According to r²SCAN, monoclinic ZrO2 (space group P21/c) (-3.6% uniaxial strain along [010]) has a strain energy of 10.42 meV per atom and a stress along the uniaxial loading direction (positive for tension) of -7.938 GPa.
According to r²SCAN, Sc3GaAlN5 (space group R3m) (remark: doubtful) has an electron band mass of 1.74 mₑ.